First-principles data

1. hexagonal LuAuS2 (lutetium gold sulfide) (P63/mmc, #194): r²SCAN+rVV10 shifted to the HSE06 gap calculated onset above band gap 1.08 eV, onset of direct absorption at 10 per μm 3.65 eV, direct absorption at 589 nm 0.00 per μm, efficiency of an ideal solar cell 0.5 μm thick by direct absorption 0.7 %
2. TiV2Se4 (Fdd2): r²SCAN shifted to the HSE06 gap calculated onset above band gap 0.22 eV, onset of direct absorption at 10 per μm 1.47 eV, direct absorption at 589 nm 44 per μm, efficiency of an ideal solar cell 0.5 μm thick by direct absorption 26.6 %
3. orthorhombic F5Ni3O (Amm2, #38): r²SCAN+U shifted to the HSE06 gap calculated onset above band gap 0.30 eV, onset of direct absorption at 10 per μm 3.36 eV, direct absorption at 589 nm 0.00 per μm, efficiency of an ideal solar cell 0.5 μm thick by direct absorption 5.3 %
4. monoclinic Se3TeZr2 (Cc, #9): r²SCAN+rVV10 shifted to the HSE06 gap calculated onset above band gap 0.78 eV, onset of direct absorption at 10 per μm 1.47 eV, direct absorption at 589 nm 61 per μm, efficiency of an ideal solar cell 0.5 μm thick by direct absorption 8.7 %
5. triclinic FSe (P1, #1): r²SCAN+rVV10 shifted to the HSE06 gap calculated onset above band gap 0.13 eV, onset of direct absorption at 10 per μm 2.61 eV, direct absorption at 589 nm 0.00 per μm, efficiency of an ideal solar cell 0.5 μm thick by direct absorption 12.6 %
6. monoclinic Na7Al2Sb5 (sodium aluminum antimonide) (P21/m, #11): r²SCAN+rVV10 shifted to the HSE06 gap calculated onset above band gap 0.65 eV, onset of direct absorption at 10 per μm 2.10 eV, direct absorption at 589 nm 10 per μm, efficiency of an ideal solar cell 0.5 μm thick by direct absorption 14.7 %
7. monoclinic Y5CuW8O32 (yttrium copper tungsten oxide) (C2, #5): r²SCAN shifted to the HSE06 gap calculated onset above band gap 0.37 eV, onset of direct absorption at 10 per μm 2.89 eV, direct absorption at 589 nm 0.42 per μm, efficiency of an ideal solar cell 0.5 μm thick by direct absorption 15.7 %
8. trigonal LiIrAg2H6 (lithium iridium silver hydride) (P-3m1, #164): r²SCAN shifted to the HSE06 gap calculated onset above band gap 1.49 eV, onset of direct absorption at 10 per μm 4.52 eV, direct absorption at 589 nm 0.00 per μm, efficiency of an ideal solar cell 0.5 μm thick by direct absorption 0.0 %
9. triclinic C14H10BrN3O3S (P-1, #2): r²SCAN+rVV10 shifted to the HSE06 gap calculated onset above band gap 0.15 eV, onset of direct absorption at 10 per μm 3.76 eV, direct absorption at 589 nm 0.00 per μm, efficiency of an ideal solar cell 0.5 μm thick by direct absorption 6.3 %
10. tetragonal Br2Cs2I4Te (I4/mmm, #139): r²SCAN+rVV10 shifted to the HSE06 gap calculated onset above band gap 0.44 eV, onset of direct absorption at 10 per μm 2.36 eV, direct absorption at 589 nm 0.00 per μm, efficiency of an ideal solar cell 0.5 μm thick by direct absorption 12.8 %
11. orthorhombic CaCoO8Te2 (Cmmm, #65): r²SCAN+U shifted to the HSE06 gap calculated onset above band gap 0.67 eV, onset of direct absorption at 10 per μm 3.51 eV, direct absorption at 589 nm 0.00 per μm, efficiency of an ideal solar cell 0.5 μm thick by direct absorption 7.9 %
12. Li2MnH5 (Pmn21): r²SCAN shifted to the HSE06 gap calculated onset above band gap 0.04 eV, onset of direct absorption at 10 per μm 1.52 eV, direct absorption at 589 nm 38 per μm, efficiency of an ideal solar cell 0.5 μm thick by direct absorption 30.9 %